Ba₂ZrHfO₆ in P4/mmm | GGA-PBE | softest optical mode frequency at q = 0 (negative if unstable): 74.70 cm-1 | ε_∞ (isotropic average): 4.755 | long-wavelength refractive index n_∞ averaged over polarisation directions: 2.180 | birefringence Δn (n_e − n_o): 0.001
Pd₂NCl in P4₂ | PET-MAD-S 1.6 (machine-learned potential) | E_f: 0.3 eV/atom
GeSiN₂O in Cc | GGA-PBE | lattice constant a: 9.238 Å | lattice constant b: 5.701 Å | unit-cell parameter c: 5.044 Å | mass density: 3.619 g/cm3 | average nearest-neighbor distance ⟨d_NN⟩: 1.716 Å | conventional-cell β: 90.75 °
Pb₂RuNbO₆ in P4/mmm, under 1.5 GPa | optB88-vdW | total magnetic moment per atom: 0.0 μB/atom
ZrCoBi in F-43m | GGA-PBEsol | electron effective mass m*: 1.61 m0
Hg₂STe in P3m1 | Stillinger-Weber (force field) | volume: 29 A^3/atom
Rb₃CrBr₆ in I4/mmm, under 2 GPa | AM05 | volume: 36 A^3/atom
Al₂SbAs in P4̄m2 | PET-MAD-S 1.6 (machine-learned potential) | volume: 26 A^3/atom